DFT results

Formula	Space group	experimental value	Functional	Remark	Result
monoclinic Zn3Cd5S4Se2Te2	Cm, #8	-	Stillinger-Weber (force field)	-	Voigt–Reuss–Hill shear modulus 33.03 GPa; Hill-averaged Young's modulus 84.52 GPa; maximum phonon frequency at Γ (simulation cell) 410.8 cm⁻¹; mixing enthalpy with respect to Pm Cd4S2SeTe and Pm Zn4S2SeTe 9.814 meV per atom; νH 0.279; polycrystalline longitudinal sound velocity 4.535 km s⁻¹
monoclinic Sc4AlInN6	C2/m, #12	-	PET-OMAD-S+D3(BJ) (machine-learned potential)	-	Voigt–Reuss–Hill shear modulus 142.8 GPa; Hill-averaged Young's modulus 349.1 GPa; maximum phonon frequency at Γ (simulation cell) 694.7 cm⁻¹; mixing enthalpy with respect to P-3m1 Sc2InN3 and P-3m1 Sc2AlN3 24.29 meV per atom; νH 0.222; polycrystalline longitudinal sound velocity 8.716 km s⁻¹
Li2Al2Se3S	Pm	-	MACE-MPA-0 (machine-learned potential)	-	Voigt–Reuss–Hill shear modulus 16.22 GPa; Hill-averaged Young's modulus 41.99 GPa; maximum phonon frequency at Γ (simulation cell) 525.5 cm⁻¹; mixing enthalpy with respect to R3m LiAlS2 and R3m LiAlSe2 -13.81 meV per atom
InGa2Al3P6	Cm	-	PET-OMat-S+D3(BJ) (machine-learned potential)	-	Voigt–Reuss–Hill shear modulus 44.26 GPa; Hill-averaged Young's modulus 112.4 GPa; maximum phonon frequency at Γ (simulation cell) 439.0 cm⁻¹; mixing enthalpy with respect to R3m GaAlP2 and R3m InAlP2 -2.572 meV per atom
orthorhombic IrPtSi2	Pmn21, #31	-	PET-MAD-S 1.6 (machine-learned potential)	-	Voigt–Reuss–Hill shear modulus 102.2 GPa; Hill-averaged Young's modulus 257.7 GPa; νH 0.262; polycrystalline longitudinal sound velocity 5.013 km s⁻¹; aggregate shear-wave velocity VS 2.849 km s⁻¹; elastic Debye temperature θD 385.6 K
hexagonal tungsten diphosphide	P-6m2, #187	-	DFT (PBEsol)	-	Voigt–Reuss–Hill shear modulus 84.46 GPa; Hill-averaged Young's modulus 215.6 GPa; second-order elastic constant C11 221.6 GPa; second-order elastic constant C12 76.30 GPa; second-order elastic constant C13 127.0 GPa; second-order elastic constant C33 458.8 GPa
rhombohedral Pb5S4Se	R-3m, #166	-	MACE-MPA-0 (machine-learned potential)	-	Voigt–Reuss–Hill shear modulus 24.14 GPa; Hill-averaged Young's modulus 62.11 GPa; second-order elastic constant C11 78.79 GPa; second-order elastic constant C12 28.20 GPa; second-order elastic constant C13 38.13 GPa; second-order elastic constant C33 69.26 GPa
orthorhombic BaSrHf2O6	Cmmm, #65	-	MACE-MPA-0 (machine-learned potential)	-	Voigt–Reuss–Hill shear modulus 94.00 GPa; Hill-averaged Young's modulus 234.2 GPa; νH 0.246; polycrystalline longitudinal sound velocity 5.992 km s⁻¹; aggregate shear-wave velocity VS 3.479 km s⁻¹; elastic Debye temperature θD 471.4 K
orthorhombic LaY2NbO7	Cmcm, #63	-	SevenNet-0+D3(BJ) (machine-learned potential)	-	Voigt–Reuss–Hill shear modulus 73.16 GPa; Hill-averaged Young's modulus 185.8 GPa; maximum phonon frequency at Γ (simulation cell) 798.7 cm⁻¹
tetragonal Li2ZnCdP2	P-4m2, #115	-	DFT (PBE)	-	Voigt–Reuss–Hill shear modulus 42.47 GPa; Hill-averaged Young's modulus 102.6 GPa; second-order elastic constant C11 117.0 GPa; second-order elastic constant C12 26.23 GPa
monoclinic In4AlGaAs2Sb4	Cm, #8	-	PET-OMat-S (machine-learned potential)	-	Voigt–Reuss–Hill shear modulus 22.85 GPa; Hill-averaged Young's modulus 58.24 GPa; maximum phonon frequency at Γ (simulation cell) 284.0 cm⁻¹; mixing enthalpy with respect to Imm2 In2AlAsSb2 and Imm2 In2GaAsSb2 0.179 meV per atom
face-centered cubic rhodium metal	-	shear modulus = 147 GPa (fcc, 298 K, annealed), Young's modulus = 378.54 GPa, C11 = 413 GPa (fcc, 300 K), C12 = 194 GPa (fcc, 300 K), C44 = 184 GPa (fcc, 300 K), Poisson's ratio = 0.27	PET-OMAD-S (machine-learned potential)	-	Voigt–Reuss–Hill shear modulus 177.8 GPa; Hill-averaged Young's modulus 438.9 GPa; second-order elastic constant C11 472.7 GPa; second-order elastic constant C12 176.0 GPa; second-order elastic constant C44 200.7 GPa; νH 0.234
trigonal CdZn3S2Se2	P3m1, #156	-	PET-OMat-S+D3(BJ) (machine-learned potential)	-	Voigt–Reuss–Hill shear modulus 25.02 GPa; Hill-averaged Young's modulus 66.45 GPa; second-order elastic constant C11 98.01 GPa; second-order elastic constant C12 49.99 GPa; second-order elastic constant C13 40.52 GPa; second-order elastic constant C33 121.5 GPa
rhombohedral GaAlAsSb	R3m, #160	-	PET-OMAD-S (machine-learned potential)	-	Voigt–Reuss–Hill shear modulus 30.38 GPa; Hill-averaged Young's modulus 76.83 GPa; second-order elastic constant C11 97.30 GPa; second-order elastic constant C12 31.48 GPa; second-order elastic constant C13 30.53 GPa; second-order elastic constant C33 109.8 GPa
cubic AlB3P4	P-43m, #215	-	DFT (PBE)	-	Voigt–Reuss–Hill shear modulus 104.1 GPa; Hill-averaged Young's modulus 246.2 GPa; second-order elastic constant C11 241.9 GPa; second-order elastic constant C12 72.68 GPa; second-order elastic constant C44 119.6 GPa
spinel CdCr2S4	Fd-3m	-	PET-OMat-S (machine-learned potential)	-	Voigt–Reuss–Hill shear modulus 24.12 GPa; Hill-averaged Young's modulus 65.56 GPa; second-order elastic constant C11 97.03 GPa; second-order elastic constant C12 67.56 GPa; second-order elastic constant C44 33.57 GPa; νH 0.359
Te2S	C2	-	MACE-MPA-0+D3(BJ) (machine-learned potential)	doubtful: this method may have relaxed the cell to another structure than the given one	Voigt–Reuss–Hill shear modulus 8.01 GPa; Hill-averaged Young's modulus 22.95 GPa; maximum phonon frequency at Γ (simulation cell) 147.4 cm⁻¹; νH 0.432
monoclinic LaYTa2O8	P2, #3	-	SevenNet-l3i5 (machine-learned potential)	-	Voigt–Reuss–Hill shear modulus 57.92 GPa; Hill-averaged Young's modulus 150.2 GPa
cubic In4Sb3As	P-43m, #215	-	PET-OMat-S (machine-learned potential)	-	Voigt–Reuss–Hill shear modulus 18.73 GPa; Hill-averaged Young's modulus 48.08 GPa; mixing enthalpy with respect to F-43m InAs and F-43m InSb 10.79 meV per atom; νH 0.283; theoretical Vickers hardness (Hv, empirical model) 2.829 GPa; polycrystalline longitudinal sound velocity 3.396 km s⁻¹
monoclinic In3GaTe2Se2	Cm, #8	-	PET-OMat-S+D3(BJ) (machine-learned potential)	-	Voigt–Reuss–Hill shear modulus 12.80 GPa; Hill-averaged Young's modulus 32.62 GPa; νH 0.274
β-tin(IV) nitride	P63/m, #176	Sn3N4 (γ, spinel, Fd-3m): shear modulus = 64 GPa (nanoindentation)	SevenNet-l3i5 (machine-learned potential)	-	Voigt–Reuss–Hill shear modulus 35.99 GPa; Hill-averaged Young's modulus 96.90 GPa; second-order elastic constant C11 145.8 GPa; second-order elastic constant C12 88.80 GPa; second-order elastic constant C13 64.47 GPa; second-order elastic constant C33 224.8 GPa
trigonal TiSiC2	P3m1, #156	-	PET-OMat-S (machine-learned potential)	-	Voigt–Reuss–Hill shear modulus 79.39 GPa; Hill-averaged Young's modulus 206.9 GPa; second-order elastic constant C11 323.6 GPa; second-order elastic constant C12 104.3 GPa; second-order elastic constant C13 97.57 GPa; second-order elastic constant C33 330.2 GPa
monoclinic Ga3AsP2O12	C2, #5	-	DFT (PBEsol)	-	Voigt–Reuss–Hill shear modulus 24.66 GPa; Hill-averaged Young's modulus 60.34 GPa; maximum phonon frequency at Γ (simulation cell) 1155 cm⁻¹; mixing enthalpy with respect to P3121 GaPO4 and P3121 GaAsO4 0.976 meV per atom; νH 0.223; polycrystalline longitudinal sound velocity 4.299 km s⁻¹
Na8Se3S	Pm-3m	-	DFT (PBEsol)	-	Voigt–Reuss–Hill shear modulus 16.08 GPa; Hill-averaged Young's modulus 40.20 GPa; maximum phonon frequency at Γ (simulation cell) 234.7 cm⁻¹; mixing enthalpy with respect to Fm-3m Na2S and Fm-3m Na2Se 2.957 meV per atom; νH 0.250; polycrystalline longitudinal sound velocity 4.387 km s⁻¹